DFT results

[MS1] AuSn (R-3m, no. 166): computed band gap = 0.00 eV; vs measured: AuSn (B8_1, P63/mmc): band gap = 0 eV (a metal, no gap)